DFT results

Compound	Space group	System	Method	Remark	Result	measured
amorphous In-Zn oxide (In:Zn = 1:5)	-	H atom (neighbours Zn at 1.63 Å (which has 3 O), Zn at 1.68 Å (4 O); nearest O at 2.49 and 2.75 Å) at an O vacancy holding two H (charge 0; as two H on metals; the missing O was bonded to 4 Zn; nearest metals Zn at 1.9 Å, Zn at 1.9 Å, Zn at 2.3 Å, Zn at 2.4 Å and Zn at 3.1 Å)	HSE06 on r²SCAN geometries	such values missed their lab check, which had only other elements; a learned potential made the glass	nuclear quadrupole coupling constant C_Q of ²H 0.093 MHz; EFG tensor asymmetry 0.09	-
Y2Si2O7 in non-crystalline form	-	one triplet O2 molecule, at one cell's bottleneck, in a ring of 2 Y, 3 Si and 5 O atoms, centred 1.61 Å from the nearest atom of the undisturbed glass, closest contact O to O 2.32 Å, at the transition state	r²SCAN+rVV10	a learned potential made the glass; bonds of the glass change; the search can miss sites where the gas takes an electron or reacts; a lower path may be missing	ω_harm of the guest (highest mode, fixed host) 1500 cm-1; guest harm. vib. freq. (2nd highest, glass fixed) 370 cm-1; 3rd largest harmonic wavenumber of the guest species with the host immobilized 310 cm-1; rigid-host harmonic frequency ω of guest mode 4 (in descending order of frequency) 260 cm-1; rigid-host harmonic frequency ω of guest mode 5 (in descending order of frequency) 200 cm-1	-
zincblende gallium monophosphide	F-43m	substitutional tellurium impurity at the phosphorus site	r²SCAN with HSE06 band edges + a hydrogenic model with r²SCAN's band mass	this method missed its lab check	ε(1+/0) − E_v 2.23 eV; E_c − ε(1+/0) 0.03 eV	GaP (F-43m): defect level below the conduction band = 90 meV (for Te, donor), defect level below the conduction band = 93 meV (for Te, donor, P site)
am-In2O3	-	O atom (bonded to 4 In at 2.08 to 2.58 Å), pristine structure from quench run 5	DFT (r2SCAN)	such values missed their lab check; a learned potential made the glass	electric quadrupole coupling constant C_Q of the O-17 nucleus 4.55 MHz; EFG tensor asymmetry 0.40	-
oxygen interstitial close to the amorphous Al2O3/amorphous SiO2 interface	-	d = 0.1 Å from interface 2 into a-SiO2, first shell: 1 Al / 1 O (charge +1), 3 Al (charge -2)	DFT (r2SCAN)	one site in one model; the same calculation in HSE06 missed its lab check	spacing of the (q/q−1) and (q+1/q) charge transition levels, U_eff = ε(q/q−1) − ε(q+1/q), at q = -1 -0.14 eV	-
wurtzite GaN	P63mc	Ca on Ga's site next to interstitial F, charge -1, spin 1/2, about C1 symmetry, nucleus: Ga with 4 N at 1.93 to 1.97 Å, 1.97 Å from the atom with the most spin	hybrid DFT (HSE06)	the isotropic part lacks core polarization	⁶⁹Ga A-tensor eigenvalue of least magnitude -75.3 MHz; ⁶⁹Ga A-tensor eigenvalue of intermediate magnitude -76.2 MHz; largest-magnitude principal value of the ⁶⁹Ga hyperfine tensor -81.9 MHz	-
amorphous carbon-doped silicon oxide (SiCOH) with a methyl/Si molar ratio of unity (represented by Si22C22O33H66)	-	one NO molecule, lowest-energy interstitial site of one cell, centre 2.16 Å from the nearest pristine host atom, shortest contact with the host N···H 2.45 Å, static configuration	r²SCAN+rVV10	the glass is a bond-switching model; the search can miss sites where the gas takes an electron or reacts	ω_harm of the guest (highest mode, fixed host) 1980 cm-1; guest harm. vib. freq. (2nd highest, glass fixed) 120 cm-1; 3rd largest harmonic wavenumber of the guest species with the host immobilized 80 cm-1; rigid-host harmonic frequency ω of guest mode 4 (in descending order of frequency) 80 cm-1; rigid-host harmonic frequency ω of guest mode 5 (in descending order of frequency) 70 cm-1; rigid-host harmonic frequency ω of guest mode 6 (in descending order of frequency) 50 cm-1	-
amorphous 1:1:2 indium-gallium-zinc oxide	-	Zn atom (bonded to 4 O; 3.27 Å from the defect) at interstitial H (charge -1; as a hydroxyl; nearest metals Zn at 2.5 Å, Zn at 2.6 Å, Ga at 2.7 Å, In at 2.9 Å and Zn at 3.0 Å)	LAK on r²SCAN geometries	such values missed their lab check; a learned potential made the glass; metals trap two of the electrons, and in HSE06 such forms are almost never as stable as charge +1; includes a lasting rearrangement of the glass	⁶⁷Zn NQCC (C_Q) 22.7 MHz	-
Al(N(CH3)2)(dmap) adsorbed on Al-terminated Ni2Al3(10-11)	-	dmap: 1-dimethylamino-2-propoxide	RPBE//rev-vdW-DF2	the same calculation in rev-vdW-DF2 missed its lab check	E_f [Al(s)/CH4(g)/H2O(g)/NH3(g)/H2(g) references] 5.88 eV	-
a single Sn adatom at a close-packed step of Au(100)	-	-	transition-state theory on r²SCAN+rVV10	this method missed its lab check on barriers	per-path rate constant for interlayer hopping down the step at 25 °C 0.00064 s⁻¹; per-path rate constant for interlayer hopping down the step at 100 °C 0.83 s⁻¹; per-path rate constant for interlayer hopping down the step at 250 °C 3000 s⁻¹; per-path rate constant for interlayer hopping down the step at 400 °C 270000 s⁻¹	-
a-Al2O3 with 7.2 F/nm²	-	ligand transfer F* + Si(CH3)3(NMe2) → NMe2* + SiF(CH3)3, which hands NMe2 to a top Al atom (originally bonded to 2 O and 2 F), lateral cell area of 1.11 nm²	r²SCAN+rVV10	not checked against measurements; one patch of a glass that a learned potential made; the surface is metastable, as it has a lower form	adsorption energy before reaction (negative if bound) -1.30 eV; reaction energy from the separated reactants to the separated products -0.11 eV; reaction energy before product desorption, relative to the separated reactants -0.50 eV; ΔE_des of the gaseous product 0.39 eV	-
hydroxylated α-cristobalite SiO2(101) (single silanols, 4.9 OH/nm²)	-	band of the O-H stretch of weakly hydrogen-bonded OH bonded to Si (one mode per cell) at the reacting site before the step Ta-O-H* + HfCl4 → Ta-O-HfCl3* + HCl (earlier: TaCl5 binds at O-H and loses Cl as HCl, then H2O replaces the grafted group's Cl with OH, releasing HCl (four times)), lateral cell size 1.6 nm²	r²SCAN+rVV10	such values missed their lab check in r2SCAN+rVV10	wave number (harmonic) 3682 cm-1; harmonic freq. (deuterated, H → D) 2682 cm-1	-